{"formula": "potassium gadolinium palladium oxide (KGdPdO₃)", "sg": "C2/m", "xc": "r²SCAN", "avg. on-site spring constant k of K [N/m]": 48, "avg. on-site spring constant k of Gd [N/m]": 189, "avg. on-site spring constant k of Pd [N/m]": 348, "avg. on-site spring constant k of O [N/m]": 164}
{"formula": "CaRhO3", "sg": "Cmcm", "xc": "r²SCAN", "avg. on-site spring constant k of Ca [N/m]": 127, "avg. on-site spring constant k of Rh [N/m]": 486, "avg. on-site spring constant k of O [N/m]": 192}
{"formula": "B2 TiCo", "sg": "Pm-3m", "xc": "r²SCAN", "avg. on-site spring constant k of Ti [N/m]": 165, "avg. on-site spring constant k of Co [N/m]": 120}
{"formula": "α-BeH2", "sg": "Ibam", "xc": "r²SCAN", "avg. on-site spring constant k of Be [N/m]": 217, "avg. on-site spring constant k of H [N/m]": 112}
{"formula": "Sc₃O₂F₅", "sg": "Pnma", "xc": "r²SCAN", "avg. on-site spring constant k of Sc [N/m]": 264, "avg. on-site spring constant k of O [N/m]": 222, "avg. on-site spring constant k of F [N/m]": 122}
{"formula": "GaTi₃C₂ MAX phase", "xc": "r²SCAN", "avg. on-site spring constant k of Ti [N/m]": 273, "avg. on-site spring constant k of Ga [N/m]": 80, "avg. on-site spring constant k of C [N/m]": 264}
{"formula": "α-tin difluoride", "sg": "C2/c", "xc": "r²SCAN", "avg. on-site spring constant k of Sn [N/m]": 157, "avg. on-site spring constant k of F [N/m]": 72}
{"formula": "intermetallic GdNiBi", "sg": "F-43m", "xc": "r²SCAN", "avg. on-site spring constant k of Gd [N/m]": 128, "avg. on-site spring constant k of Ni [N/m]": 71, "avg. on-site spring constant k of Bi [N/m]": 129}
{"formula": "magnesium hafnate", "sg": "R-3", "xc": "r²SCAN", "avg. on-site spring constant k of Mg [N/m]": 142, "avg. on-site spring constant k of Hf [N/m]": 429, "avg. on-site spring constant k of O [N/m]": 212}
{"formula": "CaSeO3", "sg": "Pnma", "xc": "r²SCAN", "avg. on-site spring constant k of Ca [N/m]": 118, "avg. on-site spring constant k of Se [N/m]": 555, "avg. on-site spring constant k of O [N/m]": 210}
{"formula": "strontium technetium oxide (SrTcO₃)", "sg": "Pnma", "xc": "r²SCAN", "avg. on-site spring constant k of Sr [N/m]": 100, "avg. on-site spring constant k of Tc [N/m]": 453, "avg. on-site spring constant k of O [N/m]": 194}
{"formula": "calcium copper hafnium sulfide (Ca₂Cu₂HfS₅)", "sg": "C2/m", "xc": "r²SCAN", "avg. on-site spring constant k of Ca [N/m]": 63, "avg. on-site spring constant k of Cu [N/m]": 71, "avg. on-site spring constant k of Hf [N/m]": 148, "avg. on-site spring constant k of S [N/m]": 123}
{"formula": "caesium hexafluorozirconate", "sg": "P-3m1", "xc": "r²SCAN", "avg. on-site spring constant k of Cs [N/m]": 33, "avg. on-site spring constant k of Zr [N/m]": 475, "avg. on-site spring constant k of F [N/m]": 101}
{"formula": "AsS₂", "sg": "P2₁", "xc": "r2SCAN+rVV10", "avg. on-site spring constant k of As [N/m]": 166, "avg. on-site spring constant k of S [N/m]": 139}
{"formula": "lithium manganese bromide (Li₂MnBr₄)", "sg": "Cmmm", "xc": "r2SCAN+U", "avg. on-site spring constant k of Li [N/m]": 17, "avg. on-site spring constant k of Mn [N/m]": 76, "avg. on-site spring constant k of Br [N/m]": 52}
{"formula": "BaSe2F10", "sg": "C2/c", "xc": "r2SCAN+rVV10", "avg. on-site spring constant k of Ba [N/m]": 91, "avg. on-site spring constant k of Se [N/m]": 492, "avg. on-site spring constant k of F [N/m]": 129}
{"formula": "Cs4MnSe4", "sg": "Ccce", "xc": "r2SCAN+rVV10", "avg. on-site spring constant k of Cs [N/m]": 26, "avg. on-site spring constant k of Mn [N/m]": 190, "avg. on-site spring constant k of Se [N/m]": 62}
{"formula": "bis(methylammonium) hexafluorosilicate", "sg": "Pnnm", "xc": "r2SCAN+rVV10", "avg. on-site spring constant k of N [N/m]": 1000, "avg. on-site spring constant k of H [N/m]": 252, "avg. on-site spring constant k of Si [N/m]": 636, "avg. on-site spring constant k of C [N/m]": 876, "avg. on-site spring constant k of F [N/m]": 175}
{"formula": "potassium molybdenum oxide (KMo₅O₁₃)", "sg": "P2₁", "xc": "r2SCAN+U", "avg. on-site spring constant k of K [N/m]": 31, "avg. on-site spring constant k of Mo [N/m]": 468, "avg. on-site spring constant k of O [N/m]": 207}
{"formula": "calcium chromium tantalum oxide (Ca₂CrTaO₆)", "sg": "P2₁/c", "xc": "r2SCAN+U", "avg. on-site spring constant k of Ca [N/m]": 121, "avg. on-site spring constant k of Cr [N/m]": 356, "avg. on-site spring constant k of Ta [N/m]": 518, "avg. on-site spring constant k of O [N/m]": 213}
{"formula": "CsCuNpS3", "sg": "Cmcm", "xc": "r2SCAN+rVV10", "avg. on-site spring constant k of Cs [N/m]": 34, "avg. on-site spring constant k of Cu [N/m]": 77, "avg. on-site spring constant k of Np [N/m]": 213, "avg. on-site spring constant k of S [N/m]": 112}
{"formula": "Ca₃SeO₆", "sg": "R-3", "xc": "r²SCAN", "avg. on-site spring constant k of Ca [N/m]": 158, "avg. on-site spring constant k of Se [N/m]": 621, "avg. on-site spring constant k of O [N/m]": 205}
{"formula": "NiCu₂SiO₅", "sg": "C2/m", "xc": "r2SCAN+U", "avg. on-site spring constant k of Cu [N/m]": 220, "avg. on-site spring constant k of Ni [N/m]": 182, "avg. on-site spring constant k of Si [N/m]": 689, "avg. on-site spring constant k of O [N/m]": 276}
{"formula": "PbAlIO6", "sg": "P312", "xc": "r²SCAN", "avg. on-site spring constant k of Pb [N/m]": 77, "avg. on-site spring constant k of Al [N/m]": 309, "avg. on-site spring constant k of I [N/m]": 895, "avg. on-site spring constant k of O [N/m]": 242}
{"formula": "monoclinic zinc metasilicate pyroxene", "xc": "r²SCAN", "avg. on-site spring constant k of Zn [N/m]": 174, "avg. on-site spring constant k of Si [N/m]": 733, "avg. on-site spring constant k of O [N/m]": 331}
{"formula": "SnGeVO₆", "sg": "P4₂nm", "xc": "r2SCAN+U", "avg. on-site spring constant k of Sn [N/m]": 431, "avg. on-site spring constant k of Ge [N/m]": 370, "avg. on-site spring constant k of V [N/m]": 365, "avg. on-site spring constant k of O [N/m]": 254}
{"formula": "magnesium nickel tantalum oxide (Mg₂NiTa₂O₈)", "sg": "C2/c", "xc": "r2SCAN+U", "avg. on-site spring constant k of Mg [N/m]": 187, "avg. on-site spring constant k of Ni [N/m]": 172, "avg. on-site spring constant k of Ta [N/m]": 589, "avg. on-site spring constant k of O [N/m]": 242}
{"formula": "strontium silver platinum oxide (Sr₃AgPtO₆)", "sg": "R-3c", "xc": "r²SCAN", "avg. on-site spring constant k of Ag [N/m]": 83, "avg. on-site spring constant k of Sr [N/m]": 106, "avg. on-site spring constant k of Pt [N/m]": 706, "avg. on-site spring constant k of O [N/m]": 147}
{"formula": "potassium metaarsenate", "sg": "P2₁2₁2₁", "xc": "r²SCAN", "avg. on-site spring constant k of K [N/m]": 33, "avg. on-site spring constant k of As [N/m]": 769, "avg. on-site spring constant k of O [N/m]": 267}
{"formula": "HfSnS3", "sg": "Pnma", "xc": "r2SCAN+rVV10", "avg. on-site spring constant k of Hf [N/m]": 177, "avg. on-site spring constant k of Sn [N/m]": 86, "avg. on-site spring constant k of S [N/m]": 125}
{"formula": "Mn₂Na₃SbO₆", "sg": "C2/m", "xc": "r2SCAN+U", "avg. on-site spring constant k of Na [N/m]": 67, "avg. on-site spring constant k of Mn [N/m]": 139, "avg. on-site spring constant k of Sb [N/m]": 559, "avg. on-site spring constant k of O [N/m]": 172}
{"formula": "magnesium zinc tin oxide (MgZnSnO₄)", "sg": "Imma", "xc": "r²SCAN", "avg. on-site spring constant k of Mg [N/m]": 184, "avg. on-site spring constant k of Zn [N/m]": 148, "avg. on-site spring constant k of Sn [N/m]": 455, "avg. on-site spring constant k of O [N/m]": 215}